Simulation summary

ScTi4N6 in #63, calcium dissolved at low concentration | r2SCAN meta-GGA | solution energy of Ca -2.71 eV | solution energy of Ca referenced to its chemical potential at saturation -0.10 eV | lattice volume change per dissolved calcium atom 4.2 Å^3
Al2Ti5N3 in #166, calcium dissolved at low concentration | r2SCAN meta-GGA | solution energy of Ca 1.72 eV | solution energy of Ca referenced to its chemical potential at saturation 2.00 eV | lattice volume change per dissolved calcium atom 8.5 Å^3
Ti2TaC3 in #62, calcium dissolved at low concentration | r2SCAN meta-GGA | solution energy of Ca 1.96 eV | solution energy of Ca referenced to its chemical potential at saturation 2.43 eV | lattice volume change per dissolved calcium atom 7.5 Å^3
diniobium carbide in #164, calcium dissolved at low concentration | r2SCAN meta-GGA | solution energy of Ca 2.81 eV | solution energy of Ca referenced to its chemical potential at saturation 2.81 eV | lattice volume change per dissolved calcium atom 6.2 Å^3
AlB2-type zirconium diboride, calcium dissolved at low concentration | r2SCAN meta-GGA | solution energy of Ca -0.61 eV | solution energy of Ca referenced to its chemical potential at saturation 0.56 eV | lattice volume change per dissolved calcium atom 3.5 Å^3
ordered Hf0.8Zr0.2C in #87, calcium dissolved at low concentration | r2SCAN meta-GGA | solution energy of Ca 2.31 eV | solution energy of Ca referenced to its chemical potential at saturation 2.78 eV | lattice volume change per dissolved calcium atom 5.4 Å^3
MgZr3N4 in #139, calcium dissolved at low concentration | r2SCAN meta-GGA | solution energy of Ca -1.82 eV | solution energy of Ca referenced to its chemical potential at saturation 0.36 eV | lattice volume change per dissolved calcium atom 5.6 Å^3
ordered Hf0.5Zr1.5N in #164, calcium dissolved at low concentration | r2SCAN meta-GGA | solution energy of Ca 1.50 eV | solution energy of Ca referenced to its chemical potential at saturation 1.50 eV | lattice volume change per dissolved calcium atom 6.2 Å^3
Hf3Zr2N4 in #12, calcium dissolved at low concentration | r2SCAN meta-GGA | solution energy of Ca 0.68 eV | solution energy of Ca referenced to its chemical potential at saturation 0.68 eV | lattice volume change per dissolved calcium atom 4.2 Å^3
ScHf6N in C2/c, dilute Ca solute | r2SCAN meta-GGA | solution energy of Ca 1.54 eV | solution energy of Ca referenced to its chemical potential at saturation 1.54 eV | lattice volume change per dissolved calcium atom 5.9 Å^3